Calculated properties

r²SCAN+rVV10 predicts that orthorhombic AgAu5Se3 (Imma) has an energy of formation of -0.03 eV per atom.
r²SCAN+rVV10 predicts that ScGe3As5 (P3m1) has an energy of formation of -0.36 eV per atom.
r2SCAN gives CrB-type YCo an energy of formation of -0.10 eV per atom.
r²SCAN+U predicts that GaTi3O6 (Cmmm) has an energy of formation of -2.92 eV per atom.